Simulation summary

the elementary step MoF6* → MoF5* + F* on CH3-covered Mo(321) with 5.4 preadsorbed CH3 per nm² (1.11 nm² cell) was studied in r2SCAN+rVV10//rev-vdW-DF2 (remark: the same calculation in rev-vdW-DF2 missed its lab check on clean surfaces' barriers; further bonds break past the saddle), where its transition-state level on the energy profile, with the gas-phase reactant as zero equals -4.20 eV.
Within optB88-vdW//rev-vdW-DF2, the dissociation of adsorbed Ir(CH2CHCH2)3 into adsorbed Ir(CH2CHCH2)2(CH2CCH2) and H on O-precovered Ir(111) (5.0 O atoms per nm²) (1.61 nm² cell) (remark: the same calculation in rev-vdW-DF2 missed its lab check on clean surfaces' barriers; any barrier to entering the layer is left out) is found to have a transition-state level on the energy profile, with the gas-phase reactant as zero of -0.99 eV.
Within RPBE//rev-vdW-DF2, the reaction Ru(cymene)(tmm)* → Ru(cyclo[C(CH(CH3)2)CHCHC(CH2)CHCH])(tmm)* + H* on Ru(0001) precovered with 7.5 O per nm² (1.59 nm² cell, cymene: p-cymene, tmm: trimethylenemethane) (remark: the barrier may be too high, as the path starts above the reactants' lowest state; any barrier to entering the layer is left out) is found to have a transition-state level on the energy profile, with the gas-phase reactant as zero of 2.11 eV.